Calculated properties

transition-state theory on rev-vdW-DF2//r2SCAN+rVV10 run on bare Ru(0001) surface, reaction AcOH → C2H3O2* + H* (by C-H scission; AcOH = acetic acid), surface cell area 1.01 nm², p = 10 Pa (remark: this method missed its lab check on sticking probabilities) finished: log10 k_fwd (k_fwd in s⁻¹, adsorbed reactant) at 250 °C = 7.5
transition-state theory on HSE06-D3(BJ)//r2SCAN+rVV10 run on a-TiO2 (4.1 OH/nm²), reaction O-[C4H12NSi]* + Ru(EtCp)2 → O-Ru(EtCp)* + [C4H12NSi]EtCp* (Ru(EtCp)2 = bis(ethylcyclopentadienyl)ruthenium) at a full inhibitor layer of bis(dimethylamino)dimethylsilane (bound by SiMe2(NMe2)2 + H* → SiC4H12N* + C2H7N; 2.0 per nm²), less one molecule per cell,, surface cell area 1.46 nm², p = 10 Pa (remark: not checked against measurements; an unconfirmed saddle; one patch of a glass that a learned potential made; with estimated vibrations) finished: log10 k_fwd (k_fwd in s⁻¹, adsorbed reactant) at 250 °C = -23.6
transition-state theory on HSE06-D3(BJ)//r2SCAN+rVV10 run on a-SiO2 (4.1 OH/nm²), reaction [C2H3O2]* + HfCp(NMe2)3 → NMe2* + [C2H3O2]Hf(C5H5)(NMe2)2 (HfCp(NMe2)3 = (cyclopentadienyl)tris(dimethylamido)hafnium) at a full inhibitor layer of acetic acid (bound by AcOH + OH* → C2H3O2* + H2O; 3.4 per nm²), surface cell area 1.45 nm², p = 10 Pa (remark: not checked against measurements; an unconfirmed saddle; one patch of a glass that a learned potential made; the slab has a lower form; with estimated vibrations) finished: log10 k_fwd (k_fwd in s⁻¹, adsorbed reactant) at 250 °C = -1.5
transition-state theory on rev-vdW-DF2//r2SCAN+rVV10 run on bare Cu(111), reaction [C5H4N]* + Ru(EtCp)2 → EtCp* + [C5H4N]Ru(EtCp)* (Ru(EtCp)2 = bis(ethylcyclopentadienyl)ruthenium) at a full inhibitor layer of pyridine (bound by pyridine → C5H4N* + ½ H2; 4.7 per nm²), less one molecule per cell,, 1.48 nm² cell, gas at 10 Pa (remark: not checked against measurements; from a constrained structure, not a true saddle; with estimated vibrations) finished: log10 k_fwd (k_fwd in s⁻¹, adsorbed reactant) at 250 °C = -32.5
transition-state theory on HSE06-D3(BJ)//r2SCAN+rVV10 run on a-HfO2 (6.7 OH/nm²), reaction Hf(NEtMe)4 → HfC12H32N4(H)* (in which the surface's O-H bond parts, with what it took from the surface in brackets; Hf(NEtMe)4 = tetrakis(ethylmethylamido)hafnium) at a full inhibitor layer of acetylacetone (enol) (bound by Hacac + OH* → C5H7O2* + H2O; 3.3 per nm²), surface cell area 1.19 nm², p = 10 Pa (remark: not checked against measurements; crowded by its periodic images; one patch of a glass that a learned potential made; with estimated vibrations) finished: log10 k_fwd (k_fwd in s⁻¹, adsorbed reactant) at 250 °C = -4.8
transition-state theory on ωB97M-V//r2SCAN+rVV10 run on non-crystalline Si3N4 with 4.3 surface NH2 and 4.3 surface NH per square nanometer, reaction N-H* + Ru(EtCp)2 → N-Ru(EtCp)* + EtCpH (Ru(EtCp)2 = bis(ethylcyclopentadienyl)ruthenium) at a full inhibitor layer of butyltrihydroxysilane (bound by Si(nBu)(OH)3 + NH2* → SiC4H11O3* + NH3; 3.4 per nm²), surface cell area 1.16 nm², p = 10 Pa (remark: not checked against measurements; from a constrained structure, not a true saddle; its edge-sharing tetrahedra may be unusually reactive; one patch of a glass that a learned potential made; the slab has a lower form; with estimated vibrations) finished: log10 k_fwd (k_fwd in s⁻¹, adsorbed reactant) at 250 °C = -51.2
transition-state theory on ωB97M-V//r2SCAN+rVV10 run on H-covered Si0.5Ge0.5(100)-(2×1) in which both atoms of every dimer carry one H each, reaction Ru(tmm)(CO)3 → Ru(tmm)(CO)2* + CO (Ru(tmm)(CO)3 = tricarbonyl(trimethylenemethane)ruthenium), surface cell area 1.22 nm², p = 10 Pa (remark: r2SCAN+rVV10 missed its lab check on sticking probabilities; one random arrangement of the alloy; with estimated vibrations) finished: log10 k_fwd (k_fwd in s⁻¹, adsorbed reactant) at 250 °C = -5.2
transition-state theory on optB88-vdW//r2SCAN+rVV10 run on bare Mo(110), reaction AlEt3 → C6H14Al* + H* (by C-H scission; AlEt3 = triethylaluminium) at a full inhibitor layer of aniline (bound by aniline → C6H6N* + ½ H2; 2.6 per nm²), 1.54 nm² cell, gas at 10 Pa (remark: not checked against measurements; with estimated vibrations) finished: log10 k_fwd (k_fwd in s⁻¹, adsorbed reactant) at 250 °C = -7.3
transition-state theory on ωB97M-V//r2SCAN+rVV10 run on a-Al2O3 (7.2 OH/nm²), reaction O-H* + Ru(dmbd)(CO)3 → O-Ru(CO)3(dmbd·H)* (Ru(dmbd)(CO)3 = tricarbonyl(2,3-dimethylbutadiene)ruthenium), surface cell area 1.11 nm², p = 10 Pa (remark: r2SCAN+rVV10 missed its lab check on sticking probabilities; a lower path may exist; one patch of a glass that a learned potential made; the slab has a lower form; with estimated vibrations) finished: log10 k_fwd (k_fwd in s⁻¹, adsorbed reactant) at 250 °C = -1.5
transition-state theory on optB88-vdW//r2SCAN+rVV10 run on hydroxylated m-ZrO2(-111) slab carrying 4.5 bridging OH per nm², reaction [C5H7O2]* + Ru(tmm)(CO)3 → [C5H7O2]Ru(tmm)(CO)2* + CO (Ru(tmm)(CO)3 = tricarbonyl(trimethylenemethane)ruthenium) at a full inhibitor layer of acetylacetone (enol) (bound by Hacac + OH* → C5H7O2* + H2O; 3.0 per nm²), surface cell area 1.33 nm², p = 10 Pa (remark: not checked against measurements; from a constrained structure, not a true saddle; with estimated vibrations) finished: log10 k_fwd (k_fwd in s⁻¹, adsorbed reactant) at 250 °C = -34.6
transition-state theory on optB88-vdW//r2SCAN+rVV10 run on OH-terminated a-MoO3 (4.1 OH/nm²) as a model for molybdenum native oxide, reaction O-[C3H9Si]* + Hf(NMe2)4 → O-Hf(NMe2)3* + [C3H9Si]NMe2 (Hf(NMe2)4 = tetrakis(dimethylamido)hafnium) at a full inhibitor layer of (dimethylamino)trimethylsilane (bound by SiMe3(NMe2) + H* → SiC3H9* + C2H7N; 2.7 per nm²), surface cell area 1.46 nm², p = 10 Pa (remark: not checked against measurements; a structure isn't fully relaxed; from a constrained structure, not a true saddle; one patch of a glass that a learned potential made; with estimated vibrations) finished: log10 k_fwd (k_fwd in s⁻¹, adsorbed reactant) at 250 °C = -10.5
transition-state theory on HSE06-D3(BJ)//r2SCAN+rVV10 run on AlN(0001) fully covered by NH2 and NH3 in a 3:1 ratio, one per top Al site, reaction N-H* + Ru(EtCp)(NC4H4) → N-Ru(NC4H4)* + EtCpH (Ru(EtCp)(NC4H4) = (ethylcyclopentadienyl)(pyrrolyl)ruthenium), surface cell area 1.00 nm², p = 10 Pa (remark: r2SCAN+rVV10 missed its lab check on sticking probabilities; a higher saddle may lie on the way; a lower path may exist; crowded by its periodic images; the polar slab has an unscreened field; with estimated vibrations) finished: log10 k_fwd (k_fwd in s⁻¹, adsorbed reactant) at 250 °C = -12.4